A surface Ru atom (bonded to 3 H and 9 Ru, and to N of the adsorbate; 0.1 Å above the adsorbate-free surface's top heavy atom) beside intact adsorbed MeNH2 on Ru(0001)-(1×1)-H with H in all fcc hollows (coverage 0.99 per nm²) was studied in r2SCAN ΔSCF on r2SCAN+rVV10 geometries (remark: its lab check passed, but had no case like this), where its Ru 3d5/2 BE (vs. EF, one-point calibration to experiment) equals 279.97 eV, its EB(Ru 3d5/2) − EB(substrate Ru 3d5/2) equals -0.02 eV, its Ru 3d5/2 initial-state shift vs. the substrate line equals 0.06 eV and its final-state (screening) contribution to the Ru 3d5/2 binding energy shift from the substrate line equals -0.08 eV.
Within PBEsol ΔSCF on r2SCAN+rVV10 geometries, a Ru atom (in O2Ru; bonded to 2 O, and to 2 Si of the surface) of reacted RuO4 (split into O2Ru (on Si) and 2 × O (on Si)) on F-terminated Si(100)-(2×1) (one F per dimer atom) (coverage 0.85 per nm²) (remark: its lab check passed, but had no case like this; its calibration, in a metal, may not carry over; other products may be lower; less sure, as electrons probably drifted into a level that the hole pulls down; less sure for a transition metal in a compound) is found to have a binding energy Eb of the ruthenium 3d5/2 level with respect to the vacuum level of the surface without adsorbates (calibrated to one measured line) of 287.82 eV.